We ran HSE06 hybrid DFT on the (110) surface of PdAg2F5 (space group C2/c) (9.6 Å film) and found that its calculated band gap is 0.49 eV.

When TiW3 (space group R-3m) is calculated with HSE06 hybrid DFT, the calculated band gap is 0.00 eV.

When BaSrTiMnSe6 (space group P3m1) is calculated with LAK, the calculated band gap is 0.00 eV.

We ran DFT (PBEsol) on MoMnAs (110) (space group F-43m) (5.9 Å slab) and found that its calculated band gap is 0.00 eV.

When RbAgInCl6 (100) (space group C2) (13.8 Å slab) is calculated with MS0 (remark: doubtful: the gap is so narrow that the bands may be crossed or inverted), the calculated band gap is 0.06 eV.

When ordered In0.75Ga0.25Sb (space group Amm2) is calculated with DFT-LDA, the calculated band gap is 0.00 eV.

When Mg5Cu (10-10) (space group P-62m) (4.6 Å slab) is calculated with DFT-LDA, the calculated band gap is 0.00 eV.

When a 2D form of AuPS2 (space group Pm) (2-layer stack) is calculated with rev-vdW-DF2, the calculated band gap is 0.57 eV.

We ran DFT-LDA on Zr2FeIn (110) (space group P4/mmm) (6.7 Å slab) and found that its calculated band gap is 0.00 eV.

When Mo3WSeS7 (space group Cm) is calculated with evGW0@r2SCAN, the calculated band gap is 1.41 eV.

When the (11-20) surface of Ru3RhPt2 (space group P3m1) (8.1 Å film) is calculated with DFT (PBEsol), the calculated band gap is 0.00 eV.

When CaBi2O4 (001) (space group C2/m) (18.3 Å slab) is calculated with HSE06 hybrid DFT, the calculated band gap is 3.12 eV.